DFT results

r2SCAN meta-GGA run on silicon, Au_{Si}–H_{i} center, charge 0, Cs symmetry, local vibrational mode: the 2nd highest of 2, mainly a stretch of Si-H (remark: the ground state's spin is unsure; less sure, as it changed much in a smaller cell; rough, as the stretch pulls hard on its neighbours) finished: harmonic vibrational wavenumber = 1038 cm^-1, harmonic wavenumber with deuterium substituted for the hydrogen atom of the defect = 756 cm^-1, harmonic vibrational frequency with silicon-30 substituted for silicon-28 at a site 1.69 Å from the defect's hydrogen atom = 1036 cm^-1
HSE06 hybrid DFT run on V_O defect in the interface region of a-HfO2 on a-InGaZnO4, 2.0 Å into the amorphous InGaZnO4 from interface 2, at a site bonded to 2 Ga + 1 In + 1 Zn (remark: one site in one model; one charge is only metastable; the glass itself may hold the carrier; a nearby site is lower; a lower state of another sort isn't counted; not converged with the cell's size; a lower structure may be missing; this method missed its lab check; includes rebonding) finished: configuration-coordinate difference ΔQ between the +2 and 0 charge states = 22.4 amu^½ Å
RPBE//r²SCAN+rVV10 run on fluorinated α-Al2O3(1-102), with 8.2 terminal F and 8.2 bridging F per nm², etch step *AlF3 + HCl(g) → *AlF3-Cl + H (on 1 O) (HCl splitting its H-Cl bond), 1.22 nm² cell (remark: not checked against measurements; a higher saddle may lie on the way; a lower path may exist; a surface atom is also pulled from its site; other bonds change too; the product isn't quite the equation's; the saddle covers only a later part of the step; the saddle covers only part of the step; the surface is metastable, as it has a lower form) finished: ΔE‡_rev = 3.21 eV
DFT (PBEsol) run on tetragonal (P42/nmc) Hf0.5Zr0.5O2:Mg with Mg at a cation-site fraction of 3.12% and compensating V_O at an O-site fraction of 1.56%, clamped to the polar phase's (111) plane at +2% biaxial strain, in its own lowest orientation, one quasi-random Zr16Hf15MgO63 cell (remark: not checked against measurements; the tetragonal cell is distorted, and is tetragonal only on average) finished: tr(ε∞)/3 = 5.23
rev-vdW-DF2 run on reaction W(s) + WCl6(g) → 2 WCl3(s) (remark: this method missed its lab check, putting depositions too far uphill) finished: reaction energy without zero-point or thermal corrections = -1.17 eV, Gibbs free energy of reaction at 200 °C and 1 bar partial pressure of each gas = -0.21 eV, Gibbs free energy of reaction at 300 °C and 1 bar partial pressure of each gas = -0.03 eV, Gibbs free energy of reaction at 400 °C and 1 bar partial pressure of each gas = 0.16 eV
r²SCAN+rVV10 on rescaled r²SCAN geometries run on RhAl in Pm-3m, interstitial Cl, under 1 bar each of HCl and H2, if no compound forms (remark: not checked against measurements; the small cell strains the interstitial, raising its energy) finished: base-10 logarithm of the solid solubility of chlorine at 100 °C in atoms per matrix atom = -114.6, base-10 logarithm of the solid solubility of chlorine at 400 °C in atoms per matrix atom = -65.6, base-10 logarithm of the solid solubility of chlorine at 800 °C in atoms per matrix atom = -42.8
r²SCAN-D4/SMD//B3LYP-D4 with no outer waters run on aqueous conversion of [Hf(C6H5O2)(OH)(H2O)5]²⁺ (dodecahedral, singlet, ligand bound by 1 phenolic O and 1 phenolic OH, protonated at coordinated phenolic O) to [Hf(C6H4O2)(H2O)5]²⁺ (capped trigonal prismatic, singlet, ligand bound by 2 phenolic O), balanced by liquid water; ligand, in any protonation state: catecholate (remark: not checked against measurements) finished: standard Gibbs free energy change at 25 °C = -10.4 kJ/mol
harmonic transition-state theory on r²SCAN+rVV10//rev-vdW-DF2 run on H2O* + F* → HF* + OH* step on the (111) surface of Rh (remark: the same calculation in rev-vdW-DF2 missed its lab check on barriers; a lower minimum lies just before the saddle; the slab's lower magnetic state isn't used) finished: log10(kf/s⁻¹) at 200 °C, per site at unit coverages = 10.7, log10(kf/s⁻¹) at 300 °C, per site at unit coverages = 11.2, log10(kf/s⁻¹) at 400 °C, per site at unit coverages = 11.5